Simulation summary

When Al2CN5Ti8 [#164] is calculated with OFR2 (remark: doubtful: it includes the strain energy of another functional's geometry), the formation energy is -1.55 eV per atom. We ran r2SCAN on Zn4TeSSe2 [Pm] and found that its formation energy is -0.77 eV per atom. We ran rVV10 on orthorhombic vanadium pentoxide [#59] and found that its formation energy is -2.44 eV per atom. Experiment gives it a formation enthalpy of -373 kcal/mol (298 K). We ran r2SCAN+SOC on AuPd6Zn2 [#69] (remark: doubtful: it includes the strain energy of another functional's geometry) and found that its formation energy is -0.32 eV per atom. When Zr3Cr2N5 [C2/m] is calculated with r2SCAN, the formation energy is -1.41 eV per atom. When Al2MnPd [#123] is calculated with PBEsol, the formation energy is -0.56 eV per atom. We ran HSE06 on Ba4CuPdZn2 [#187] (remark: doubtful: it includes the strain energy of another functional's geometry) and found that its formation energy is -0.31 eV per atom. We ran r2SCAN on Cd2HgS2Te6Zn5 [#38] and found that its formation energy is -0.57 eV per atom. We ran PET-OMat-S (machine-learned potential) on ordered ZnS0.5Se0.5 [#31] and found that its formation energy is -0.76 eV per atom. We ran MS1 on FeGaHf4 [#124] (remark: doubtful: it includes the strain energy of another functional's geometry) and found that its formation energy is -0.29 eV per atom. When BiIn3Sb2Te9 [Cm] is calculated with rVV10, the formation energy is -0.19 eV per atom. We ran LDA on CsRb4I5 [R-3m] (remark: doubtful: it includes the strain energy of another functional's geometry) and found that its formation energy is -1.80 eV per atom.